Relaxed structures from a DFT study of these cases:
- cleavage on the (111) plane of ZrC (Fm-3m)
- the (111) surface of ZrC (Fm-3m)

They can include metastable forms, forms that only their symmetry keeps from distorting, and reference structures, such as a clean host or a free molecule. Many lattices were held, and may come from another functional. Learned potentials proposed many of the starting structures, and made any amorphous part.

A slab (6 C and 6 Zr atoms), relaxed in r2SCAN with the first 4 atoms held:
12
Lattice="3.3319 0 0 1.666 2.8855 0 0 0 27.5" pbc="T T F"
C 1.666 0.961 11.691
Zr 1.666 2.885 13.051
C 3.332 1.923 14.412
Zr 1.666 0.961 15.772
Zr 2.62 1.512 7.033
C 4.157 2.399 8.094
C 0.017 0.009 8.988
Zr 3.332 1.923 10.409
C 0.001 0 17.158
Zr 3.334 1.924 18.436
C 1.668 0.962 19.957
Zr 0.003 0.001 21.072

A slab (6 C and 6 Zr atoms, net moment 2.3 μB), relaxed in r2SCAN with the first 4 atoms held:
12
Lattice="3.3319 0 0 1.666 2.8855 0 0 0 27.5" pbc="T T F"
C 1.666 0.961 11.691
Zr 1.666 2.885 13.051
C 3.332 1.923 14.412
Zr 1.666 0.961 15.772
Zr 2.612 1.507 7.045
C 4.151 2.396 8.107
C 0.018 0.01 8.989
Zr 3.331 1.922 10.408
C 1.666 2.885 17.156
Zr 3.334 1.924 18.434
C 1.668 0.962 19.929
Zr 0.003 0.001 21.08

A slab (24 C and 24 Zr atoms, net moment 9.1 μB), relaxed in r2SCAN with the first 16 atoms held:
48
Lattice="6.6639 0 0 3.3319 5.7711 0 0 0 27.5" pbc="T T F"
C 1.666 0.961 11.691
C 4.998 0.961 11.691
C 3.332 3.847 11.691
C 6.664 3.847 11.691
Zr 0 -0.001 13.051
Zr 3.332 -0.001 13.051
Zr 1.666 2.885 13.051
Zr 4.998 2.885 13.051
C 3.332 1.923 14.412
C 6.664 1.923 14.412
C 4.998 4.809 14.412
C 8.33 4.809 14.412
Zr 1.666 0.961 15.772
Zr 4.998 0.961 15.772
Zr 3.332 3.847 15.772
Zr 6.664 3.847 15.772
Zr 2.614 1.508 7.05
Zr 5.946 1.508 7.05
Zr 4.28 4.394 7.05
Zr 7.612 4.394 7.05
C 4.153 2.397 8.107
C 7.485 2.397 8.107
C 5.819 5.282 8.107
C 9.151 5.282 8.107
C 0.02 0.011 8.99
C 3.352 0.011 8.99
C 1.686 2.897 8.99
C 5.018 2.897 8.99
Zr 3.333 1.924 10.404
Zr 6.665 1.924 10.404
Zr 4.999 4.809 10.404
Zr 8.331 4.809 10.404
C 1.665 2.884 17.158
C 4.997 2.884 17.158
C 3.331 5.77 17.158
C 6.663 5.77 17.158
Zr 3.332 1.923 18.437
Zr 6.664 1.923 18.437
Zr 4.998 4.808 18.437
Zr 8.329 4.808 18.437
C 1.664 0.96 19.934
C 4.996 0.96 19.934
C 3.33 3.846 19.934
C 6.662 3.846 19.934
Zr 1.665 2.884 21.085
Zr 4.997 2.884 21.085
Zr 3.331 5.77 21.085
Zr 6.663 5.77 21.085

A slab (24 C and 24 Zr atoms), relaxed in r2SCAN with the first 12 atoms held:
48
Lattice="6.6639 0 0 3.3319 5.7711 0 0 0 28.8" pbc="T T F"
Zr 1.665 2.884 13.051
Zr 4.997 2.884 13.051
Zr 3.331 5.77 13.051
Zr 6.663 5.77 13.051
C 3.331 1.923 14.412
C 6.663 1.923 14.412
C 4.997 4.808 14.412
C 8.329 4.808 14.412
Zr 1.665 0.961 15.772
Zr 4.997 0.961 15.772
Zr 3.331 3.846 15.772
Zr 6.663 3.846 15.772
C 8.63 4.982 6.329
C 9.787 5.65 6.304
Zr 1.504 0.868 7.663
Zr 6.806 3.929 7.656
Zr 4.99 0.949 7.768
Zr 3.317 3.846 7.768
C 5.037 2.908 8.831
C 8.3 2.865 8.848
C 6.632 5.755 8.848
C 9.992 5.768 9.024
Zr 3.314 1.913 10.376
Zr 6.665 1.935 10.37
Zr 5.009 4.804 10.37
Zr 8.339 4.814 10.403
C 1.672 0.965 11.653
C 4.988 0.964 11.657
C 3.329 3.837 11.657
C 6.66 3.845 11.675
C 4.999 2.886 17.149
C 8.331 2.893 17.166
C 6.672 5.767 17.166
C 9.988 5.766 17.171
Zr 3.32 1.916 18.42
Zr 8.345 4.818 18.448
Zr 6.651 1.927 18.454
Zr 4.994 4.796 18.454
C 1.667 0.962 19.8
C 5.028 0.976 19.975
C 6.623 3.823 19.992
C 3.36 3.866 19.975
Zr 3.338 0.01 21.056
Zr 1.678 2.885 21.056
Zr 0.16 0.092 21.16
Zr 4.853 2.802 21.168
C 1.873 1.081 22.519
C 3.029 1.748 22.494

A slab (24 C and 24 Zr atoms), relaxed in r2SCAN with the first 12 atoms held:
48
Lattice="6.6639 0 0 3.3319 5.7711 0 0 0 28.8" pbc="T T F"
C 3.332 1.924 13.051
C 6.664 1.924 13.051
C 4.998 4.809 13.051
C 8.33 4.809 13.051
Zr 1.666 0.962 14.412
Zr 4.998 0.962 14.412
Zr 3.332 3.847 14.412
Zr 6.664 3.847 14.412
C 0 0 15.772
C 3.332 0 15.772
C 1.666 2.886 15.772
C 4.998 2.886 15.772
Zr 1.745 1.005 6.47
Zr 4.921 1.005 6.469
Zr 3.333 3.756 6.469
C 3.333 5.77 7.471
C 3.333 0.097 7.578
C 1.752 2.835 7.578
C 4.913 2.834 7.578
Zr 6.665 1.948 9.026
Zr 5.02 4.795 9.027
Zr 8.309 4.795 9.027
Zr 3.333 1.923 9.104
C 1.653 0.953 10.323
C 5.012 0.953 10.324
C 6.665 3.847 10.277
C 3.333 3.862 10.323
Zr 5 2.885 11.736
Zr 8.329 2.886 11.737
Zr 3.332 5.77 11.711
Zr 6.664 5.768 11.735
Zr 3.341 1.932 17.086
Zr 6.651 1.911 17.07
Zr 4.991 4.811 17.073
Zr 8.345 4.816 17.085
C 1.657 0.979 18.532
C 5.021 0.967 18.526
C 6.664 3.836 18.494
C 3.311 3.838 18.58
Zr 8.237 2.847 19.706
Zr 6.667 5.766 19.686
Zr 5.032 2.953 19.774
Zr 0.067 0.004 19.879
C 5.182 4.785 21.113
C 6.729 2.05 21.28
C 4.792 0.29 21.719
C 5.71 1.237 21.665
Zr 6.777 4.272 22.222

A slab (24 C and 24 Zr atoms, net moment 2.7 μB), relaxed in r2SCAN with the first 12 atoms held:
48
Lattice="6.6639 0 0 3.3319 5.7711 0 0 0 28.8" pbc="T T F"
Zr 1.665 2.884 13.051
Zr 4.997 2.884 13.051
Zr 3.331 5.77 13.051
Zr 6.663 5.77 13.051
C 3.331 1.923 14.412
C 6.663 1.923 14.412
C 4.997 4.808 14.412
C 8.329 4.808 14.412
Zr 1.665 0.961 15.772
Zr 4.997 0.961 15.772
Zr 3.331 3.846 15.772
Zr 6.663 3.846 15.772
C 8.61 4.971 6.33
C 9.763 5.636 6.308
Zr 1.495 0.863 7.643
Zr 6.787 3.918 7.661
Zr 4.971 0.958 7.763
Zr 3.315 3.825 7.763
C 8.296 2.868 8.849
C 6.632 5.75 8.849
C 5.034 2.906 8.869
C 9.991 5.768 9.021
Zr 3.314 1.913 10.377
Zr 6.66 1.93 10.363
Zr 5.002 4.803 10.363
Zr 8.339 4.814 10.402
C 1.672 0.965 11.657
C 4.987 0.961 11.661
C 3.326 3.837 11.661
C 6.663 3.846 11.677
C 4.997 2.885 17.147
C 8.333 2.893 17.162
C 6.673 5.769 17.162
C 9.987 5.766 17.166
Zr 3.321 1.917 18.422
Zr 8.346 4.818 18.447
Zr 6.658 1.928 18.46
Zr 4.999 4.801 18.46
C 1.669 0.963 19.802
C 5.027 0.981 19.975
C 6.625 3.825 19.955
C 3.364 3.863 19.975
Zr 3.357 0.002 21.06
Zr 1.68 2.905 21.06
Zr 0.169 0.097 21.181
Zr 4.872 2.812 21.162
C 1.897 1.095 22.515
C 3.049 1.76 22.494
